Simulation summary

[the study of a defect (r2SCAN, against HSE06's band edges)] AgCuHgSiSe4 (I-4), N on Se's site: E_f(defect) at E_F = (E_V + E_C)/2 for the most favorable chemical potentials = 3.26 eV
[DFT-r2SCAN] Sr3MnRuO7 (I4mm): ΔH_f = -2.5 eV atom⁻¹
[DFT-r2SCAN] PrRhIn2 (Cmcm): density = 8.60 g/cm^3, energy relative to competing phases = -26 meV per atom, DOS at E_F = 0.53 per eV per atom
[DFT-r2SCAN] ordered AlSb0.5As0.5 (I-42d): atomic volume = 26 Å^3/atom
[HSE06+D3] Ge3TeSe2 (P3m1): total magnetic moment per atom = 0.0 Bohr magnetons per atom
[DFT-r2SCAN] Ni5SiB (P4/mmm) (remark: the magnetic order is undecided): maximum atomic magnetic moment μ_max = 0.10 μ_B, J_s = 0.07 T, unsigned degree of spin polarisation at E_F = 40 %, FM stabilisation energy against the most favourable competing order = 1 meV per magnetic atom
[r2SCAN+rVV10] Na6ZnS4 (P6_3mc): ΔH_f = -1.2 eV atom⁻¹
[r2SCAN+rVV10] MgZnSn2As4 (I-4): ΔH_f = -0.3 eV atom⁻¹
[DD-RSH-CAM with spin-orbit coupling] Ga2GeSe (I-42d): theoretical energy band gap = 1.2 eV
[r2SCAN+rVV10, against HSE06's band edges] ordered Mg0.75Cd0.25Se (P-43m), As substituting for Se (AsSe): donor ionisation energy (E_C − E_D) = 2.45 eV, acceptor charge transition level referenced to the VBM = 1.32 eV, depth of the defect's deepest level from the nearer band edge = 1.32 eV
[DFT-r2SCAN] ZrOsGe (P-62m): atomic volume = 17 Å^3/atom
[DFT-r2SCAN] ScTaN2 (R-3m): shear modulus = 164 GPa, Young's modulus = 412 GPa